| Crystal | System | Functional | Remark | Reaction energy without zero-point or thermal corrections [eV] | Gibbs free energy of reaction at 200 °C and 1 bar partial pressure of each gas [eV] | Gibbs free energy of reaction at 300 °C and 1 bar partial pressure of each gas [eV] | Gibbs free energy of reaction at 400 °C and 1 bar partial pressure of each gas [eV] |
|---|---|---|---|---|---|---|---|
| reaction Ni(acac)2(g) + CH3OH(g) → Ni(s) + 2 Hacac(g) + HCHO(g) | Hacac: acetylacetone (enol), acac: acetylacetonate | r²SCAN+rVV10//rev-vdW-DF2 | this method missed its lab check, putting depositions too far uphill | 0.97 | -0.05 | -0.23 | -0.40 |
| reaction Ir(hfac)(CO)2(g) + 5/4 N2H4(g) → Ir(s) + CF3CHO(g) + 2 HCN(g) + 3 CO(g) + 1/4 N2(g) + 3 HF(g) | hfac: hexafluoroacetylacetonate | r²SCAN+rVV10//rev-vdW-DF2 | this method missed its lab check, putting depositions too far uphill | 3.97 | -1.93 | -3.03 | -4.12 |
| reaction WBr₅(g) + 5/4 CH₃OH(g) → W(s) + 5/4 CO(g) + 5 HBr(g), per W atom deposited | - | rev-vdW-DF2 | this method missed its lab check, putting depositions too far uphill | 2.89 | -0.26 | -0.79 | -1.31 |
| reaction Ru(Me-amd)2(CO)2(g) + 6 AlH3(N(CH3)3)(g) → RuAl6(s) + 6 N(CH3)3(g) + 4 HCN(g) + 2 CO(g) + 8 H2(g) + 4 CH4(g) | Me-amd: N,N'-dimethylacetamidinate | RPBE//rev-vdW-DF2 | this method missed its lab check, putting depositions too far uphill | -0.46 | -12.10 | -14.32 | -16.54 |
| reaction Rh(hfac)(CO)2(g) + 10/3 O3(g) + 5/2 H2(g) → Rh(s) + 7 CO2(g) + 6 HF(g) | hfac: hexafluoroacetylacetonate | r²SCAN+rVV10//rev-vdW-DF2 | this method missed its lab check, putting depositions too far uphill | -30.00 | -33.91 | -34.79 | -35.66 |
| reaction 1/2 [ScCl3]2(g) + 5/2 SiH3CH3(g) → ScSi(s) + 3/2 SiCl2(g) + 5/2 H2(g) + 5/2 CH4(g) | - | optB88-vdW//rev-vdW-DF2 | this method missed its lab check, putting depositions too far uphill | 2.74 | 0.84 | 0.46 | 0.07 |
| reaction MoCp2Cl2(g) + CH3OH(g) → Mo(s) + 2 CpH(g) + CO(g) + 2 HCl(g) | - | RPBE//rev-vdW-DF2 | this method missed its lab check, putting depositions too far uphill | 1.87 | -0.73 | -1.19 | -1.65 |
| reaction Cu(P(CH3)3)Cp(g) + 1/2 CH3CH2OH(g) → Cu(s) + CpH(g) + P(CH3)3(g) + 1/2 CH3CHO(g) | - | optB88-vdW//rev-vdW-DF2 | this method missed its lab check, putting depositions too far uphill | 0.04 | -0.72 | -0.85 | -0.98 |
| reaction Ni(EtCp)2(g) + 2 SiH3N(CH3)2(g) → NiSi2(s) + 2 cyclo[C(CHCH3)CHCHCHCH](g) + 2 HN(CH3)2(g) + 3 H2(g) | - | RPBE//rev-vdW-DF2 | this method missed its lab check, putting depositions too far uphill | 0.23 | -2.42 | -2.92 | -3.42 |
| reaction Ru(CH3)Cp(CO)2(g) + 2 HCHO(g) → Ru(s) + 3 C2H2(g) + 4 CO(g) + 3 H2(g) | - | rev-vdW-DF2 | this method missed its lab check, putting depositions too far uphill | 9.30 | 3.62 | 2.62 | 1.62 |
| reaction 2 Ni(EtCp)2(g) + 3 Al(C2H5)3(g) → Ni2Al3(s) + 4 cyclo[C(CHCH3)CHCHCHCH](g) + 9 C2H4(g) + 13/2 H2(g) | - | rev-vdW-DF2 | this method missed its lab check, putting depositions too far uphill | 7.71 | -3.22 | -5.11 | -7.00 |
| the reaction Ti(N(CH3)2)3Cp(g) + 2 SiH3CH3(g) → TiSi2(s) + 3 CH3NCH2(g) + 7/3 CH3CCH(g) + 16/3 H2(g) | - | r²SCAN+rVV10//rev-vdW-DF2 | this method missed its lab check, putting depositions too far uphill | 9.64 | 3.61 | 2.55 | 1.48 |
| reaction ZrCp2Cl2(g) + 9/2 SiH2I2(g) → ZrSi2(s) + 2 CpH(g) + 3/2 SiI4(g) + SiCl2(g) + 2 H2(g) + 3 HI(g) | - | RPBE//rev-vdW-DF2 | this method missed its lab check, putting depositions too far uphill | 4.78 | 2.28 | 1.80 | 1.33 |
| gas-to-solid reaction forming one HfSi(s) from HfBr$_4$(g) and 3 SiH$_3$CH$_3$(g), with 2 SiBr$_2$(g), 3 H$_2$(g) and 3 CH$_4$(g) as by-products | - | r²SCAN+rVV10//rev-vdW-DF2 | this method missed its lab check, putting depositions too far uphill | 3.25 | 1.02 | 0.57 | 0.11 |
| reaction 31 Ni(Me-amd)2(g) + 12 SiHCl3(g) → Ni31Si12(s) + 62 CH3NC(CH3)NCH2(g) + 19 H2(g) + 36 HCl(g) | Me-amd: N,N'-dimethylacetamidinate | rev-vdW-DF2 | this method missed its lab check, putting depositions too far uphill | 62.92 | 1.37 | -9.38 | -20.17 |
| the reaction TaI5(g) + 3 Al(CH3)3(g) → Al3Ta(s) + 2 C2H6(g) + 5 CH3I(g) | - | r²SCAN+rVV10//rev-vdW-DF2 | this method missed its lab check, putting depositions too far uphill | 0.82 | 0.05 | -0.14 | -0.32 |